DFT results

| Formula | Case | Method | Lowest Wiberg bond order from Fe to the ligand's O | Highest Wiberg bond order from Fe to the ligand's O | Lowest Wiberg bond order from Fe to water | Highest Wiberg bond order from Fe to water |
|---|---|---|---|---|---|---|
| [Fe(NO₃)(H₂O)₅]2+ (solvent: water) | pentagonal bipyramidal, sextet, ligand bound by 2 O; ligand, in any protonation state: nitrate | ωB97M-V/SMD//B3LYP-D4 with no outer waters | 0.24 | 0.25 | 0.21 | 0.26 |